Calculated properties

NiCu2 (#71) | MACE-MPA-0 (machine-learned potential) | volume 11.6 Å³ per atom
GeC5 (#156), biaxial ε_∥ = -1.2%, (0001) plane | r²SCAN | hole mass (harmonic mean over directions) 0.447 m_e | energy relative to the unstrained cell 5.339 meV/atom | mean in-plane stress, positive in tension -9.096 GPa